A freestanding nanowire (growth direction [0001], diameter 1.24 nm) of Pd2Si in #189 (longitudinal transport at 300 K, one 30-atom Pd20Si10 unit per period) was studied in PBEsol + non-self-consistent spin-orbit coupling on rescaled r2SCAN geometries (remark: not checked against measurements), where its ballistic conductance equals 4.52 G₀, its ballistic conductance per cross-sectional area equals 0.293 ×10¹⁵ S/m², its ratio to the bulk's ballistic conductance per area equals 0.616 and its ratio to the bulk's conductivity (at the same constant relaxation time) equals 0.361.

A freestanding nanowire (growth direction [10-10], diameter 0.74 nm) of Pd2Al3 in #164 (longitudinal transport at 300 K, one 20-atom Al12Pd8 unit per period) was studied in PBEsol on rescaled r2SCAN geometries (remark: not checked against measurements; partly reconstructed from the ideal cut; a lower structure may have been missed; very sensitive to the Fermi level), where its ballistic conductance equals 2.54 G₀, its ballistic conductance per cross-sectional area equals 0.454 ×10¹⁵ S/m², its ratio to the bulk's ballistic conductance per area equals 0.797 and its ratio to the bulk's conductivity (at the same constant relaxation time) equals 0.400.

A free-standing 1.71 nm diameter [110] nanowire of TiAl in P4/mmm (indices of the four-atom cell, 40 atoms per repeat, as Al20Ti20, 300 K, current along the wire) was studied in DFT-r2SCAN (remark: not checked against measurements; magnetic here, unlike the bulk, perhaps spuriously), where its ballistic conductance equals 11.6 G₀, its ballistic conductance per cross-sectional area equals 0.392 ×10¹⁵ S/m², its ratio to the bulk's ballistic conductance per area equals 0.467, its ratio to the bulk's conductivity (at the same constant relaxation time) equals 0.305 and its share of the ballistic conductance in the majority spin channel equals 50 %.

A freestanding nanowire (growth direction [110], diameter 1.46 nm) of PtAl2 in #225 (longitudinal transport at 300 K, one 41-atom Al27Pt14 unit per period) was studied in DFT-r2SCAN (remark: not checked against measurements), where its ballistic conductance equals 9.06 G₀, its ballistic conductance per cross-sectional area equals 0.417 ×10¹⁵ S/m², its ratio to the bulk's ballistic conductance per area equals 0.469 and its ratio to the bulk's conductivity (at the same constant relaxation time) equals 0.305.

A freestanding nanowire (growth direction [0001], diameter 0.46 nm) of Re in #194 (5 atoms per unit cell, T = 300 K, transport along the wire axis) was studied in PBEsol on rescaled r2SCAN geometries (remark: not checked against measurements; the relaxation wasn't fully converged; very sensitive to the Fermi level), where its ballistic conductance equals 0.708 G₀, its ballistic conductance per cross-sectional area equals 0.335 ×10¹⁵ S/m², its ratio to the bulk's ballistic conductance per area equals 0.218, its ratio to the bulk's conductivity (at the same constant relaxation time) equals 0.0580 and its share of the ballistic conductance in the majority spin channel equals 10 %.

Within DFT-r2SCAN, a freestanding nanowire (growth direction [111], diameter 1 nm) of ScAl in #221 (longitudinal transport at 300 K, one 24-atom Al12Sc12 unit per period) (remark: not checked against measurements; partly reconstructed from the ideal cut; magnetic here, unlike the bulk, perhaps spuriously) is found to have a ballistic conductance (Fermi level shifted by -0.2 eV) of 1.74 G₀, a ballistic conductance (Fermi level shifted by -0.1 eV) of 1.40 G₀, a ballistic conductance (Fermi level shifted by +0.1 eV) of 1.35 G₀ and a ballistic conductance (Fermi level shifted by +0.2 eV) of 2.20 G₀.

A freestanding nanowire (growth direction [2-1-10], diameter 0.98 nm) of Pt2Al3 in #164 (longitudinal transport at 300 K, one 20-atom Al12Pt8 unit per period) was studied in RPBE on rescaled r2SCAN geometries (remark: not checked against measurements; partly reconstructed from the ideal cut), where its ballistic conductance (Fermi level shifted by -0.2 eV) equals 6.66 G₀, its ballistic conductance (Fermi level shifted by -0.1 eV) equals 8.55 G₀, its ballistic conductance (Fermi level shifted by +0.1 eV) equals 5.65 G₀ and its ballistic conductance (Fermi level shifted by +0.2 eV) equals 5.08 G₀.

Within RPBE on rescaled r2SCAN geometries, a freestanding nanowire (growth direction [10-10], diameter 0.58 nm) of NbSi2 in #180 (longitudinal transport at 300 K, one 15-atom Nb5Si10 unit per period) (remark: not checked against measurements; partly reconstructed from the ideal cut) is found to have a ballistic conductance of 0.974 G₀, a ballistic conductance per cross-sectional area of 0.282 ×10¹⁵ S/m², a ratio to the bulk's ballistic conductance per area of 0.824 and a ratio to the bulk's conductivity (at the same constant relaxation time) of 0.378.

A freestanding nanowire (growth direction [100], diameter 1.69 nm) of RhSi in #198 (longitudinal transport at 300 K, one 82-atom Rh41Si41 unit per period) was studied in PBEsol on rescaled r2SCAN geometries (remark: not checked against measurements; partly reconstructed from the ideal cut), where its ballistic conductance (Fermi level shifted by -0.2 eV) equals 3.89 G₀, its ballistic conductance (Fermi level shifted by -0.1 eV) equals 3.07 G₀, its ballistic conductance (Fermi level shifted by +0.1 eV) equals 2.98 G₀ and its ballistic conductance (Fermi level shifted by +0.2 eV) equals 3.15 G₀.